Within HSE06 hybrid DFT, BeSiP2 (space group R32) is found to have a theoretical energy band gap of 1.1 eV.